Computed values

[r2SCAN+rVV10] a-SiO2 with a surface OH coverage of 4.1 per nm², reaction O-H* + Ru(dmbd)(CO)3 → O-Ru(CO)3(dmbd·H)* (Ru(dmbd)(CO)3 = tricarbonyl(2,3-dimethylbutadiene)ruthenium) at a full inhibitor layer of trimethoxy(propyl)silane (bound by Si(nPr)(OMe)3 + H* → SiC5H13O2* + CH4O; 2.8 per nm²), less one molecule per cell,, simulation cell cross-section 1.45 nm² (remark: an unconfirmed saddle; one patch of a glass that a learned potential made; the slab has a lower form): transition-state Bader charge of the reacting O atom = -1.46 e, transition-state Bader charge of the reacting H atom = 0.49 e, transition-state Bader charge of the reacting Ru atom = 1.07 e, transition-state Bader charge of the reacting C atom = -0.38 e
[r2SCAN+rVV10] hydroxylated monoclinic HfO2(001), with 7.6 bridging OH per nm², reaction O-H* + (O)2Hf(NMe2)2* → (O)3Hf(NMe2)* + HNMe2 (later ligand exchange; following O-H* + Hf(NMe2)4 → O-Hf(NMe2)3* + HNMe2 and then O-H* + O-Hf(NMe2)3* → (O)2Hf(NMe2)2* + HNMe2; the grafted Hf is bonded to three O of the surface), 1.06 nm² cell: transition-state Bader charge of the reacting O atom = -1.32 e, transition-state Bader charge of the reacting H atom = 0.58 e, transition-state Bader charge of the reacting N atom = -1.26 e